Simulation summary

According to r2SCAN, La6MoO12 (R-3, No. 148) (-0.75% biaxial strain in the (10-10) plane) has a softest optical mode frequency at q = 0 (negative if unstable) of 83.05 cm^-1, a one-third of the trace of the high-frequency dielectric tensor of 4.599 and a zero-frequency electronic refractive index (directional average) of 2.145.

According to PBEsol, CmPd2 (Fd-3m, No. 227) (remark: not the ground state) has a softest optical mode frequency at q = 0 (negative if unstable) of 19.07 cm^-1.

According to r2SCAN, ordered SrMg0.5Zn0.5 (P4/mmm, No. 123) has a softest optical mode frequency at q = 0 (negative if unstable) of 78.18 cm^-1.

At the vdW-DF3-opt1 level, MgHf3N4 (Pm-3m, No. 221) shows a softest optical mode frequency at q = 0 (negative if unstable) of 141.9 cm^-1.